r²SCAN run on SrAg2GeF8 [P2/m] finished: modulus of elasticity in shear = 15.6 GPa, Young's modulus (Y) = 42.1 GPa, Poisson's ratio (μ) = 0.35, ρ = 4.99 g/cm^3, bulk modulus = 39.0 GPa, A^U = 1.8
r²SCAN+rVV10 run on C3H6KNO5 [P21/c] finished: modulus of elasticity in shear = 10.8 GPa, Young's modulus (Y) = 28.5 GPa, Poisson's ratio (μ) = 0.32, ρ = 1.88 g/cm^3, bulk modulus = 24.9 GPa, A^U = 1.9